DFT results

| Formula | System | Theory | Remark | Result |
|---|---|---|---|---|
| OH-terminated amorphous Al2O3 (7.2 OH nm⁻²) | reaction butanal → butanal* (bound by its C and its O, with one of the surface's OH pulled off it and onto the C in the product's settled form), cell footprint 1.11 nm², gas pressure set to 10 Pa | transition-state theory on HSE06-D3(BJ)//r²SCAN+rVV10 | r2SCAN+rVV10 missed its lab check on sticking probabilities; one patch of a glass that a learned potential made; the slab has a lower form | log10(k_rev/s⁻¹) at 250 °C 0.9 |
| a-MoO3 surface (4.1 OH nm⁻²) representing the native oxide of molybdenum | reaction Ru(tmm)(CO)3 → Ru(tmm)(CO)2* + CO (Ru(tmm)(CO)3 = tricarbonyl(trimethylenemethane)ruthenium) at a full inhibitor layer of acetic acid (bound by AcOH + OH* → C2H3O2* + H2O; 4.1 per nm²), 1.46 nm² supercell | r²SCAN+rVV10 | not checked against measurements; from a constrained structure, not a true saddle; one patch of a glass that a learned potential made; the reference layer relaxed to a lower form | transition-state energy difference between the inhibited and uninhibited surfaces (inhibited − uninhibited, each at its best site) 0.41 eV |
| amorphous TiO2 with 4.1 OH per nm², carrying the product of O-H* + Ru(EtCp)(NC4H4) → O-Ru(EtCp)* + pyrrole | H2 adsorbed, 1.46 nm² cell | HSE06-D3(BJ)//r²SCAN+rVV10 | not checked against measurements; one patch of a glass that a learned potential made | molecular adsorption energy (negative if bound) -0.29 eV |
| bare (100) face of TiN | MoO2Cl2 adsorbed on a full inhibitor layer of butylamine (bound by BuNH2 → C4H10N* + ½ H2; 5.6 per nm²), less one molecule per cell,, 1.78 nm² supercell | optB88-vdW//r²SCAN+rVV10 | not checked against measurements | molecular adsorption energy (negative if bound) -4.48 eV |
| amorphous HfO2 with 6.7 OH per nm² | Hf(NO3)4 adsorbed on a full inhibitor layer of butanethiol (bound by BuSH + OH* → C4H9S* + H2O; 3.3 per nm²), 1.19 nm² cell | r²SCAN+rVV10 | not checked against measurements; includes a rearrangement of the surface; one patch of a glass that a learned potential made | molecular adsorption energy (negative if bound) -1.41 eV |
| clean copper (111) surface | reaction Hf(NMe2)4 → C8H23HfN4* + H* (by C-H scission; Hf(NMe2)4 = tetrakis(dimethylamido)hafnium) at a full inhibitor layer of butyltrihydroxysilane (bound by Si(nBu)(OH)3 → SiC4H11O3* + ½ H2; 5.4 per nm²), cell footprint 1.48 nm², gas pressure set to 10 Pa | transition-state theory on rev-vdW-DF2//r²SCAN+rVV10 | not checked against measurements; a surface atom is drawn up, over an unknown barrier; from a constrained structure, not a true saddle; the final products' energy is unknown; the reference layer relaxed to a lower form; with estimated vibrations | log10 of the net rate per site in s⁻¹ at 150 °C, ignoring competing reactions -38.4; log10 of the net rate per site in s⁻¹ at 250 °C, ignoring competing reactions -32.1; log10 of the net rate per site in s⁻¹ at 350 °C, ignoring competing reactions -27.8 |
| amorphous Ta2O5 with 4.7 OH/nm² after O-H* + Ru(dmpd)2 → O-Ru(dmpd)* + Hdmpd | H2 adsorbed, 1.27 nm² supercell | r²SCAN+rVV10 | not checked against measurements; one patch of a glass that a learned potential made; the precursor's own reaction is doubtful; the reference surface relaxed to a lower form; the slab has a lower form | molecular adsorption energy (negative if bound) -0.44 eV |
| OH-terminated disordered RuO2 layer on Ru(0001) at 3.8 OH/nm², modelling native ruthenium oxide | reaction Zr(NMe2)4 → C8H23N4Zr* + H* (by C-H scission; Zr(NMe2)4 = tetrakis(dimethylamido)zirconium), cell footprint 1.57 nm², gas pressure set to 10 Pa | transition-state theory on rev-vdW-DF2//r²SCAN+rVV10 | this method missed its lab check on sticking probabilities; includes a change of the surface's moments; includes a rearrangement of the surface; its electronic state is in doubt; one patch of a glass that a learned potential made; the product can fall back, so it assumes a further step that takes 1 s; with estimated vibrations | log10 of the net rate per site in s⁻¹ at 150 °C, ignoring competing reactions -4.4; log10 of the net rate per site in s⁻¹ at 250 °C, ignoring competing reactions -1.2; log10 of the net rate per site in s⁻¹ at 350 °C, ignoring competing reactions -0.4; log10 of the net rate per site in s⁻¹ at 450 °C, ignoring competing reactions -0.4 |
| clean tungsten (110) surface | reaction [C6H6N]* + HfCp2Cl2 → Cl* + [C6H6N]Hf(C5H5)2Cl* (HfCp2Cl2 = dichlorobis(cyclopentadienyl)hafnium) at a full inhibitor layer of aniline (bound by aniline → C6H6N* + ½ H2; 2.7 per nm²), cell footprint 1.48 nm², gas pressure set to 10 Pa | transition-state theory on optB88-vdW//r²SCAN+rVV10 | not checked against measurements; an unconfirmed saddle; with estimated vibrations | log k (base 10, k in s⁻¹) for the surface reaction from the adsorbed state at 250 °C 0.0 |
| bare Rh(111) | reaction Ru(EtCp)2 → C14H17Ru* + H* (by C-H scission; Ru(EtCp)2 = bis(ethylcyclopentadienyl)ruthenium) at a full inhibitor layer of (dimethylamino)trimethylsilane (bound by SiMe3(NMe2) → SiC5H14N* + ½ H2; 2.0 per nm²), 0.99 nm² cell | rev-vdW-DF2//r²SCAN+rVV10 | not checked against measurements; crowded by its periodic images; its electronic state is in doubt; r2SCAN+rVV10's magnetism here may be an artefact | ETS − EIS, with the adsorbed state as initial state (IS) 1.06 eV |
| hydroxylated (0001) face of hexagonal wurtzite ZnO with OH in bridging positions at 5.6 groups per nm² | reaction [C4H9S]* + Hf(NMe2)4 → NMe2* + [C4H9S]Hf(NMe2)3 (Hf(NMe2)4 = tetrakis(dimethylamido)hafnium) at a full inhibitor layer of butanethiol (bound by BuSH + OH* → C4H9S* + H2O; 5.5 per nm²), cell footprint 1.44 nm², gas pressure set to 10 Pa | transition-state theory on HSE06-D3(BJ)//r²SCAN+rVV10 | not checked against measurements; from a constrained structure, not a true saddle; the final products' energy is unknown; the polar slab has an unscreened field; with estimated vibrations | log10 of the net rate per site in s⁻¹ at 150 °C, ignoring competing reactions -83.2; log10 of the net rate per site in s⁻¹ at 250 °C, ignoring competing reactions -68.8; log10 of the net rate per site in s⁻¹ at 350 °C, ignoring competing reactions -58.9 |
| clean ruthenium (0001) surface | reaction RuO4 → RuO4* (between the inhibitors) at a full inhibitor layer of ethanethiol (bound by EtSH → C2H5S* + ½ H2; 6.3 per nm²), cell footprint 1.57 nm², gas pressure set to 10 Pa | transition-state theory on rev-vdW-DF2//r²SCAN+rVV10 | not checked against measurements; each molecule is taken to wait as the bound ion; from a constrained structure, not a true saddle; the adsorbed precursor is ionized, so this holds only at about one per cell; the inhibitors move aside, over an unknown barrier; the top may be a constrained point on the way into the layer; with estimated vibrations | log10 of the net rate per site in s⁻¹ at 150 °C, ignoring competing reactions -1.3; log10 of the net rate per site in s⁻¹ at 250 °C, ignoring competing reactions -0.9; log10 of the net rate per site in s⁻¹ at 350 °C, ignoring competing reactions -0.7 |